{"formula": "a 5-atom Cu cluster on Si(111), with one CH3 on each top Si atom", "case": "lowest form found, unreacted with the surface", "xc": "rev-vdW-DF2", "remark": "the same calculation in r2SCAN+rVV10 missed its lab check; may include a change of the surface itself", "formation energy per metal atom (reference: bulk metal) [eV]": 1.79, "energy released per atom on forming the adsorbed cluster from free gas-phase atoms (positive if exothermic) [eV]": 1.81, "E_frag (3 + 2 atoms, fragments adsorbed) [eV]": 1.96}